First-principles data

Calculations on Co2Pd4As3 [Amm2, No. 38] with r2SCAN meta-GGA yield a Co 3d orbital occupancy per atom of 8.0, an occupied Co 3d band center relative to the Fermi level of -1.74 eV, a Pd 4d orbital occupancy per atom of 9.2, an occupied Pd 4d band center relative to the Fermi level of -3.55 eV, an As 4s orbital occupancy per atom of 1.6 and an occupied As 4s band center relative to the Fermi level of -12.58 eV. With r²SCAN+rVV10, we obtain for Rb5AgPoO2 [P4/mmm, No. 123] a theoretical Eg (direct) of 1.35 eV and a theoretical electronic band gap Eg with SOC included of 1.25 eV. Calculations on C24H32CuN8O4S2 [P-1] with r²SCAN+rVV10 yield a me*[100] of 35 m_e. Calculations on RaCuOsO5 [C2/c, No. 15] with r²SCAN+U yield a dNN(Os–O) of 1.87 Å, a dNN(Cu–O) of 1.97 Å and a dNN(Ra–O) of 2.68 Å. With r2SCAN meta-GGA, we obtain for LaPtSn2 [P2_1/m, No. 11] (remark: metallic, and in good metals electrons carry most of the heat) a K/μ of 2.53, a longitudinal speed of sound of 3.77 km/s, a S-wave velocity VS of 1.92 km/s, a mean sound velocity vm of 2.15 km/s, a Debye temperature TD of 218 K and a κ_min of 0.49 W/(m·K). Calculations on Y2Rh5Zn2In [P4/mbm, No. 127] with r2SCAN meta-GGA yield an Im ε_inter at ħω = 3 eV of 11 and an Im ε_inter at ħω = 5 eV of 8.1. Calculations on Ni3CuZn4 [I4/mmm, No. 139] with r2SCAN meta-GGA yield a ρλ along the worst axis of 11.8 ×10⁻¹⁶ Ω m². Calculations on Sr2ScMoO6 [P21/c] with r²SCAN+U yield an opposite-spin valence band edge below the VBM of 1.73 eV and a CBM offset between the two spin channels of 0.53 eV. Calculations on La2Ni4Sb3P [P-4m2, No. 115] with r2SCAN meta-GGA yield an average interband ε₂ between 800 and 2500 nm of 31. Calculations on Nb3AuSn [P2_1/m, No. 11] with r2SCAN meta-GGA yield a ⟨V_Bader⟩(Nb) of 16.5 Å³, a ⟨V_Bader⟩(Au) of 21.5 Å³ and a ⟨V_Bader⟩(Sn) of 21.5 Å³. Calculations on YMg4Ga2 [P4_2/mnm, No. 136] with r2SCAN meta-GGA yield a formation enthalpy of -0.28 eV per atom. Calculations on Ir3Ge4 [C2/m, No. 12] with r2SCAN meta-GGA yield a reflectance (λ = 450 nm) of 45 %, a reflectance (λ = 550 nm) of 45 %, a reflectance (λ = 633 nm) of 42 % and a reflectance (λ = 650 nm) of 42 %. Calculations on Ba4Te3Br2 [C2/m] with r²SCAN+rVV10 yield a Ba 5p orbital occupancy per atom of 6.0, a Ba 5p-band center vs. VBM (occupied states) of -12.49 eV, a Te 5s orbital occupancy per atom of 1.9, a Te 5s-band center vs. VBM (occupied states) of -8.98 eV, a Te 5p orbital occupancy per atom of 5.4 and a Te 5p-band center vs. VBM (occupied states) of -0.63 eV. Calculations on YTiGe3 [P6_3/mmc, No. 194] with r2SCAN meta-GGA yield a colour parameter L* of 76, a CIELAB a* of -1, a CIE b* of -3 and a chroma in the CIE L*a*b* colour space of 3. Calculations on La2NiPd3Sb4 [P-4m2, No. 115] with r2SCAN meta-GGA yield a cell volume per atom of 22.4 Å³/atom. Calculations on Ba2Cu2ZrS5 [C2/m, No. 12] with r2SCAN meta-GGA yield an effective electron mass in the b direction of 0.33 m_e, a me* at 14° from [10−1] of 0.73 m_e and a me* at 11° from [101] of 3.6 m_e.